r2SCAN run on Ba₆Pb₂Ti₃SnO₁₈ (Cm) finished: density = 7.04 g/cm³, energy above competing phases = 20 meV/atom, cohesive energy = 5.61 eV/atom
r²SCAN+rVV10 run on ZnInI₃ (Pmma) finished: density = 5.09 g/cm³, energy above competing phases = 35 meV/atom, cohesive energy = 2.31 eV/atom
r²SCAN+rVV10 run on HgSn₁₁Se₂₂ (P1̄) finished: density = 5.87 g/cm³, energy above competing phases = 28 meV/atom, cohesive energy = 3.30 eV/atom, states at Fermi level = 0.15 per eV per atom
r²SCANh run on Be7PbGe8P16 (P-4) finished: density = 3.84 g/cm³
r2SCAN run on Ba₂WP₃ (C2/m) finished: density = 5.68 g/cm³, energy above competing phases = 60 meV/atom, cohesive energy = 4.63 eV/atom
r²SCAN+rVV10 run on K₂AgTaTe₂Se₂ (Fdd2) finished: density = 4.79 g/cm³, energy above competing phases = 45 meV/atom, cohesive energy = 3.83 eV/atom
r2SCAN run on Zr₁₂Sn₂TcSiO₃₂ (C2) finished: density = 6.11 g/cm³, energy above competing phases = 70 meV/atom, cohesive energy = 6.95 eV/atom
r2SCAN run on Ca₄Bi₂O₉ (P3̄c1) finished: density = 5.53 g/cm³, energy above competing phases = 7 meV/atom, cohesive energy = 4.82 eV/atom
r²SCAN+rVV10 run on SeO₂ (Pna2₁) finished: density = 4.05 g/cm³, energy above competing phases = 46 meV/atom, cohesive energy = 3.51 eV/atom; vs observed: SeO2 (downeyite, P42/mbc): density 4.161 g/cm³ (X-ray)
r²SCAN+rVV10 run on tolovkite (IrSbS) (P213) finished: density = 10.37 g/cm³, energy above competing phases = -119 meV/atom, cohesive energy = 5.09 eV/atom; vs observed: density 10.5 g/cm³ (tolovkite, calculated from X-ray cell)
r2SCAN run on Ba4PbMo5O10F20 (P1) finished: density = 5.07 g/cm³, energy above competing phases = 0 meV/atom, cohesive energy = 5.13 eV/atom
r²SCAN+rVV10 run on CaBiN (Pbcm) finished: density = 6.94 g/cm³, energy above competing phases = 2 meV/atom, cohesive energy = 3.89 eV/atom, states at Fermi level = 0.10 per eV per atom
r2SCAN run on Mg₃₁Zn₈GeO₄₀ (P4/m) finished: density = 4.34 g/cm³, energy above competing phases = 55 meV/atom, cohesive energy = 4.89 eV/atom
r2SCAN run on Ba₆MnNb₄O₁₈ (R3̄m) finished: density = 6.33 g/cm³, energy above competing phases = 23 meV/atom, cohesive energy = 6.27 eV/atom
HSEsol run on LiSr₈Co₁₄RuO₃₂ (Pm) finished: density = 5.92 g/cm³, energy above competing phases = 82 meV/atom
r2SCAN run on LiY₂Br₃ (I4/mmm) finished: density = 4.42 g/cm³, energy above competing phases = 89 meV/atom, cohesive energy = 3.77 eV/atom
r²SCAN+rVV10 run on VO₂F (Cmcm) finished: density = 3.65 g/cm³, energy above competing phases = 39 meV/atom, cohesive energy = 5.51 eV/atom
r2SCAN run on W₂N₃ (P6₃/mcm) finished: density = 12.63 g/cm³, cohesive energy = 6.63 eV/atom, states at Fermi level = 0.03 per eV per atom
r2SCAN run on YbIrIn (Pnma) finished: density = 12.62 g/cm³, energy above competing phases = -1 meV/atom, cohesive energy = 4.53 eV/atom, states at Fermi level = 0.94 per eV per atom
r2SCAN run on thortveitite-type Ca2As2O7 (C2/m) finished: density = 3.59 g/cm³, energy above competing phases = 9 meV/atom, cohesive energy = 4.98 eV/atom
r²SCAN+rVV10 run on Gd₃Sc₂Al₃O₁₂ (Ia3̄d) finished: density = 5.82 g/cm³, energy above competing phases = 2 meV/atom, cohesive energy = 7.05 eV/atom; vs observed: density 5.822 g/cm³ (single crystal)
r2SCAN run on Pd3Pt5Au4 (P-1) finished: density = 18.12 g/cm³, energy above competing phases = 34 meV/atom, cohesive energy = 4.54 eV/atom, states at Fermi level = 1.08 per eV per atom
r²SCAN+U run on Ba3ScTi2O9 (Cmcm) finished: density = 5.50 g/cm³, energy above competing phases = 15 meV/atom
r²SCAN+rVV10 run on rock-salt BaTe (Fm3̄m) finished: density = 5.08 g/cm³, energy above competing phases = -314 meV/atom, cohesive energy = 4.46 eV/atom; vs observed: density 5.13 g/cm³ (298 K), cohesive energy 707 kJ/mol (heats of formation)
r2SCAN run on ordered Cs₀.₂₅Rb₀.₇₅LuHfO₄ (C2/m) finished: density = 6.55 g/cm³, energy above competing phases = 89 meV/atom, cohesive energy = 6.53 eV/atom
r²SCAN+D4 run on Nb₂Sb₃S₄ (Pm) finished: density = 5.42 g/cm³, energy above competing phases = 25 meV/atom, states at Fermi level = 0.35 per eV per atom
r²SCAN+rVV10 run on CaHg₂In (Fm3̄m) finished: density = 9.71 g/cm³, energy above competing phases = -3 meV/atom, cohesive energy = 2.05 eV/atom, states at Fermi level = 0.41 per eV per atom
HSE06 run on Zr₃Ru₁₂AlC₄ (P4/mmm) finished: density = 9.93 g/cm³, energy above competing phases = 25 meV/atom
r²SCAN+rVV10 run on TiSeS (Pnma) finished: density = 4.14 g/cm³, energy above competing phases = 9 meV/atom, cohesive energy = 4.97 eV/atom, states at Fermi level = 0.08 per eV per atom
r²SCAN+rVV10 run on Na2Al2SnAs4 (P-421m) finished: density = 4.04 g/cm³, energy above competing phases = 75 meV/atom, cohesive energy = 3.28 eV/atom
r2SCAN run on Ca₃Hf₂O₇ (Cmc2₁) finished: density = 6.14 g/cm³, energy above competing phases = 20 meV/atom, cohesive energy = 6.82 eV/atom
r²SCAN+U run on LiMg₁₂Ni₄TcO₁₈ (P4/nmm) finished: density = 4.56 g/cm³, energy above competing phases = 45 meV/atom